Calculated properties

At the PBEsol level, a neutral N-site vacancy (v_N) (next to 5 Ti and 1 V) in tetragonal Ti2VCN2 in I4mm, no. 107 (pure-element reservoirs, 30-atom supercell) shows an E_f of 2.38 eV.
According to PET-OMat-S (machine-learned potential), Sc5Al3 in I4/mmm has an elastic constant C44 of 62.52 GPa, a VRH Poisson's ratio of 0.253, a polycrystalline longitudinal sound velocity of 6.138 km s⁻¹, a S-wave velocity of the polycrystalline material of 3.530 km s⁻¹ and an elastic Debye temperature θD of 425.2 K.
At the rVV10 level, a sheet of HfSeTe in Cm (2 layers) shows a work function Φ of 4.95 eV.
Experimentally, undoped SrHfO3 (cubic perovskite, Pm-3m) has a band gap of 6.1 eV. At the r2SCAN level, a substitutional Rb impurity at the Sr site (RbSr) (4-fold site) in orthorhombic SrHfO3 (strontium hafnate) in Cmcm, no. 63 (sublattice concentration 1/8) shows a calculated largest energy gap near the Fermi level of 4.723 eV and a calculated energy gap between occupied and unoccupied states of 0.000 eV.
At the HSE06 level, P substituting for O in La2C2N4O in C2/c (1 in 6) shows an a-axis lattice constant of 13.56 angstrom, a cell parameter along the b axis of 6.288 angstrom, a c of 6.284 angstrom, an average of the 4 shortest interatomic distances from the doping site of 2.752 angstrom and an atomic volume change ΔΩ/Ω0 of 3.375 %.
At the rVV10 level, monoclinic PdNb2S2Se4 in C2/m, no. 12 (remark: without LO-TO splitting) shows a highest-frequency Γ mode without LO–TO splitting of 347 cm^-1.
According to r2SCAN+SOC, TaRu3Si2 in P4/mmm has a DOS within ~0.4 eV of EF of 0.476 states/eV per atom.
According to PBEsol, monoclinic FrAsH in C2/m, no. 12 (remark: doubtful: the gap is so narrow that the bands may be inverted) has a directionally averaged hole effective mass (harmonic mean) of 0.513 m_0.
At the HSE06 level, a tetragonal CaPd2SiP(100) slab in I4mm, no. 107 (6.2 Å slab) shows a work function Φ of 4.04 eV.
At the PBEsol level, a neutral Zr-site vacancy (VZr) in tetragonal Zr4IrGa in P4/mcc, no. 124 (pure-element reservoirs, 24-atom supercell) shows an E_f of 2.95 eV.
At the HSE06 level, a neutral Te-site vacancy (VTe) (site 3 of 4) in rhombohedral MgCd6Se3Te4 in R3m, no. 160 (pure-element reservoirs, 42-atom supercell) shows an E_f of 2.80 eV.
According to HSE06, a monoclinic IrSiTe(100) slab in P21/c, no. 14 (11.5 Å slab) has a calculated band gap Eg of 0.76 eV.